Calculated properties

compound  symmetry  case  theory  remark  result
La2NP  R-3m, rhombohedral  +0.5% (0001) biaxial strain  PET-OMAD-S (machine-learned potential)  -  energy relative to the unstrained structure 0.429 meV per atom; mean in-plane normal stress in the tension-positive convention 0.615 GPa
Pb3Ti2SnO9  Cm, monoclinic  shear strain of +1.5% between the [001] and [010] directions  PBEsol  -  energy relative to the unstrained structure 0.208 meV per atom; τ_shear 1.066 GPa
In2AlN2As  Pm, monoclinic  under biaxial strain of +1.6% in the (010) plane, other dimensions fixed  MACE-MPA-0 (machine-learned potential)  -  energy relative to the unstrained structure 5.949 meV per atom; mean in-plane normal stress in the tension-positive convention 3.268 GPa
ordered Sn0.1Si0.4Ge0.5  I-4, tetragonal  +2% axial strain in the [100] direction  PET-OMat-S (machine-learned potential)  -  energy relative to the unstrained structure 2.683 meV per atom; σ_uniaxial (tensile > 0) 1.890 GPa
monoclinic KO3Cl  P2_1/m, monoclinic  shear strain of +0.75% between the [100] and [010] directions  PET-MAD-S 1.6+D3(BJ) (machine-learned potential)  -  energy relative to the unstrained structure 0.050 meV per atom; τ_shear 0.139 GPa
CoPdNi2  Pmm2, orthorhombic  +2.4% (010) biaxial strain  EAM (force field)  -  energy relative to the unstrained structure 11.46 meV per atom; mean in-plane normal stress in the tension-positive convention 5.854 GPa
InGa2AlP4  Pm, monoclinic  +1% axial strain in the [001] direction  GFN1-xTB (tight binding)  -  energy relative to the unstrained structure 0.669 meV per atom; σ_uniaxial (tensile > 0) 0.959 GPa
HfSSe  P3m1, trigonal  +0.5% (0001) biaxial strain  LDA  -  energy relative to the unstrained structure 0.581 meV per atom; mean in-plane normal stress in the tension-positive convention 0.834 GPa
Al2O3  Pna2_1, orthorhombic  -1% (001) biaxial strain  rigid-ion Morse (force field)  -  energy relative to the unstrained structure 2.545 meV per atom; mean in-plane normal stress in the tension-positive convention -4.769 GPa
BaSrTi2O6  Cm, monoclinic  -2% (001) biaxial strain  rigid-ion Morse (force field)  doubtful  energy relative to the unstrained structure 7.606 meV per atom; mean in-plane normal stress in the tension-positive convention -5.104 GPa
CsCl-type MnPd  -  +2% axial strain in the [001] direction  PET-OMat-S (machine-learned potential)  -  energy relative to the unstrained structure -0.075 meV per atom; σ_uniaxial (tensile > 0) -0.143 GPa
spinel ZnGa2O4  -  +1.2% axial strain in the [111] direction  PBEsol  -  energy relative to the unstrained structure 1.209 meV per atom; σ_uniaxial (tensile > 0) 3.335 GPa
Zr5Al2C3  R-3m, rhombohedral  -3% axial strain in the [11-20] direction  PET-OMAD-S (machine-learned potential)  -  energy relative to the unstrained structure 10.38 meV per atom; σ_uniaxial (tensile > 0) -6.912 GPa
ordered Hf0.25Zr0.75O2  Amm2, orthorhombic  ε = -4.5% along [001], all other strain components zero  PET-MAD-S 1.6 (machine-learned potential)  -  energy relative to the unstrained structure 24.15 meV per atom; σ_uniaxial (tensile > 0) -16.45 GPa
ordered Sn0.25Ge0.625Si0.125  Pm, monoclinic  +3% axial strain in the [100] direction  PBEsol  -  energy relative to the unstrained structure 6.258 meV per atom; σ_uniaxial (tensile > 0) 2.758 GPa
WMoS3Se  P3m1, trigonal  ε = -3.6% along [0001], all other strain components zero  PET-OMat-S+D3(BJ) (machine-learned potential)  -  energy relative to the unstrained structure 5.195 meV per atom; σ_uniaxial (tensile > 0) -2.804 GPa